According to PET-MAD-S 1.6 (machine-learned potential), Ba3Os2RuRh3P6 (F222) has a bulk modulus of 87 GPa.